Calculated properties

1. LiZn2AlO4 (space group Pmn21), (010) surface: r2SCAN surface energy per unit area 1.17 J/m²
2. Ti$_8$MgO$_6$(001) slab (space group No. 10): r2SCAN surface energy per unit area 1.30 J/m²
3. Pt$_2$Ba$_3$(0001) slab (space group No. 148): r2SCAN+rVV10 surface energy per unit area 0.62 J/m²
4. Cs2Th2Se5 (space group Cmc21), (021) surface: r2SCAN+rVV10 surface energy per unit area 0.50 J/m²